DFT results

| Formula | Space group | System | Functional | Remark | Electron work function [eV] |
|---|---|---|---|---|---|
| Zr3GaO(100) | Cmcm, orthorhombic | 3.5 Å slab | DFT (PBEsol) | - | 3.59 |
| CaCo4In6 | I-42m | (001) surface, 9.5 Å film | r2SCAN meta-GGA | - | 4.49 |
| HfTi2Al2(100) | P4/mbm, tetragonal | 7.4 Å slab | mBEEF | - | 3.99 |
| HfPdAgIn(110) | F-43m, cubic | 11.6 Å slab | DFT-LDA | - | 4.60 |
| SrMg2AuGa | I4mm | (100) surface, 4.4 Å film | DFT (PBEsol) | - | 3.07 |
| CaCoSb2(101) | P4/nmm, tetragonal | 7.8 Å slab | HISS | - | 4.79 |
| CaLaYAg | P4mm | (110) surface, 5.1 Å film | DFT (PBEsol) | - | 2.88 |
| WCo | R-3m | (10-10) surface, 4.6 Å film | DFT (PBEsol) | - | 4.74 |
| HfNbAg | - | (100) slab, thickness of about 8 Å, with substitution of the outermost Ag by Au | MGGAC | - | 3.80 |
| SrLaNiO4(100) | I4mm, tetragonal | 7.6 Å slab | HSE12 | doubtful: this k-mesh is coarse for a metal | 3.86 |
| ScIrCoGa(110) | F-43m, cubic | 10.7 Å slab | HSE06 hybrid DFT | doubtful | 3.93 |
| La3RhNi2Sn3(10-10) | P-62m, hexagonal | 19.2 Å slab | DFT (PBEsol) | - | 2.76 |
| TiCoAl4 | - | (010) film, about 10 Å thick (on the ordered crystal's own axes), with Pt for the outermost Al | DFT-LDA | - | 4.89 |
| CoAg2Cu2(101) | I4/mmm, tetragonal | 8.1 Å slab | GAM | - | 4.21 |
| Hf2Co2In | - | (100) slab, roughly 7 angstroms thick, using the ordered phase's crystallographic axes, outermost cobalt atoms replaced by manganese | r2SCAN meta-GGA | - | 3.93 |
| BaMgAu2Zn | - | (100) slab, thickness of about 9 Å, with substitution of the outermost Au by Ag | r2SCAN meta-GGA | - | 3.28 |